hexagonal Sc3Si5 (space group P-62m, No. 189) by DFT-r2SCAN → ħω_ph at 50% of cumulative ρ(77 K) 18 meV
tetragonal SrAuAl6 (space group P4/mmm, No. 123) by DFT-r2SCAN → ħω_ph at 50% of cumulative ρ(77 K) 11 meV
cubic Li2CdSn (space group Fm-3m, No. 225) by PBEsol+SOC → ħω_ph at 50% of cumulative ρ(77 K) 6.0 meV
Ba2IrO3 (space group Immm) by DFT-r2SCAN → ħω_ph at 50% of cumulative ρ(77 K) 13 meV
tetragonal Mg2Rh (space group I4/mmm, No. 139) by DFT-r2SCAN → ħω_ph at 50% of cumulative ρ(77 K) 12 meV
LaNi2GeAs (space group P4/nmm) by DFT-r2SCAN → ħω_ph at 50% of cumulative ρ(77 K) 9.8 meV
tetragonal YAu2Si2 (space group I4/mmm, No. 139) by DFT-r2SCAN → ħω_ph at 50% of cumulative ρ(77 K) 8.5 meV
tetragonal Ta4CoP (space group P4/mcc, No. 124) by DFT-r2SCAN → ħω_ph at 50% of cumulative ρ(77 K) 14 meV
Zr6C5O (space group C2/m) by DFT-r2SCAN → ħω_ph at 50% of cumulative ρ(77 K) 22 meV
hexagonal BaCu (space group P6_3/mmc, No. 194) by DFT-r2SCAN → ħω_ph at 50% of cumulative ρ(77 K) 8.0 meV
orthorhombic MoPt2 (space group Immm, No. 71) by PBEsol+SOC → ħω_ph at 50% of cumulative ρ(77 K) 14 meV
tetragonal Zr8RhPd3 (space group P4/mmm, No. 123) by DFT-r2SCAN → ħω_ph at 50% of cumulative ρ(77 K) 9.8 meV